{"formula": "V3GaN", "sg": "Cmcm", "xc": "DFT (r2SCAN)", "highest mode slope [cm-1/GPa]": 5.1, "highest mode Gruneisen parameter": 1.22, "bulk modulus [GPa]": 153}
{"formula": "orthorhombic Al5Fe6Mn", "sg": "#65", "xc": "DFT (r2SCAN)", "highest mode slope [cm-1/GPa]": 1.8, "highest mode Gruneisen parameter": 0.42, "bulk modulus [GPa]": 91}
{"formula": "tetragonal CoZr4P", "sg": "#124", "xc": "DFT (r2SCAN)", "highest mode slope [cm-1/GPa]": 4.3, "highest mode Gruneisen parameter": 1.84, "least Gruneisen parameter of modes from 50 cm-1": 0.2, "bulk modulus [GPa]": 128}
{"formula": "SrPdIn", "sg": "Pnma", "xc": "DFT (r2SCAN)", "highest mode slope [cm-1/GPa]": 4.4, "highest mode Gruneisen parameter": 1.70, "least Gruneisen parameter of modes from 50 cm-1": 1.4, "bulk modulus [GPa]": 58}
{"formula": "monoclinic Ca2Ba3Si2N6", "sg": "#15", "xc": "DFT (r2SCAN)", "highest mode slope [cm-1/GPa]": 8.3, "highest mode Gruneisen parameter": 0.83, "least Gruneisen parameter of modes from 50 cm-1": 0.37, "bulk modulus [GPa]": 83}
{"formula": "tetragonal MnRh2Sb", "xc": "DFT (r2SCAN)", "highest mode slope [cm-1/GPa]": 2.4, "highest mode Gruneisen parameter": 2.04, "least Gruneisen parameter of modes from 50 cm-1": 2.04, "bulk modulus [GPa]": 183}
{"formula": "CrRh3", "sg": "Pm-3m", "xc": "DFT (r2SCAN)", "highest mode slope [cm-1/GPa]": 2.4, "highest mode Gruneisen parameter": 2.44, "least Gruneisen parameter of modes from 50 cm-1": 1.8, "bulk modulus [GPa]": 241}
{"formula": "orthorhombic Sr3P4", "sg": "#43", "xc": "r2SCAN+rVV10", "highest mode slope [cm-1/GPa]": 7.3, "highest mode Gruneisen parameter": 0.86, "least Gruneisen parameter of modes from 50 cm-1": 0.4, "bulk modulus [GPa]": 48}